Calculated properties

With r2SCAN meta-GGA, we obtain for an H interstitial near the interface of pseudomorphic Al₀.₅Ga₀.₅N with GaN(0001) (in GaN, 2.7 Å from the Ga-face GaN(0001)/Al₀.₅Ga₀.₅N interface (no. 1), bonded to 1 N for q = +1 and 3 Ga for q = -1) (remark: one site in one model; one charge is only metastable; its depth differs with its charge; the same calculation in HSE06 missed its lab check) a transition level above valence band of GaN (+1/0) of 3.07 eV.
With r2SCAN meta-GGA, we obtain for an N vacancy near the interface of Si₃N₄ on the polar faces of GaN (distance from interface 2 6.0 Å, within GaN, (000-1) N-face in contact with Si₃N₄) (remark: one site in one model; one charge is only metastable; the same calculation in HSE06 missed its lab check) a transition level above valence band of GaN (+1/0) of 2.42 eV and a transition level above valence band of GaN (0/-1) of 2.60 eV.
With TASK, we obtain for near-interface Ga vacancy in a pseudomorphic Al₀.₂₅Ga₀.₇₅N/GaN(0001) heterostructure (depth 6.2 Å in GaN, interface 1 = Ga-polar (0001) GaN meeting Al₀.₂₅Ga₀.₇₅N, 4 N nearest neighbours) (remark: one site in one model; a metastable level in HSE06; a broken-symmetry spin state; the same calculation in HSE06 missed its lab check) a transition level above valence band of GaN (+1/0) of 0.06 eV.
Calculations on near-interfacial oxygen vacancy in the SiO₂/GaN(1-100) system (1.5 Å from interface 1 in a-SiO₂, coordinated by 2 Si) with r2SCAN meta-GGA (remark: one site in one model; a metastable level in HSE06; a nearby site is lower; a lower state of another sort isn't counted; the same calculation in HSE06 missed its lab check) yield a transition level above valence band of GaN (+1/0) of 0.52 eV.
Calculations on near-interfacial nitrogen vacancy in the Al₂SiO₅/GaN(0001) system (depth 6.1 Å in GaN, interface 2 = N-polar (000-1) GaN meeting Al₂SiO₅, 4 Ga nearest neighbours) with TASK (remark: one site in one model; the same calculation in HSE06 missed its lab check) yield a transition level above valence band of GaN (+1/-1) of 2.84 eV.
With r2SCAN meta-GGA, we obtain for the Ga vacancy-2H complex in the near-interface region of Al₂O₃ on GaN(0001) (distance from interface 1 0.8 Å, within GaN, (0001) Ga-face in contact with Al₂O₃) (remark: one site in one model; one charge is only metastable; includes a wider rearrangement of the stack; the same calculation in HSE06 missed its lab check) a transition level above valence band of GaN (+5/+4) of -0.06 eV.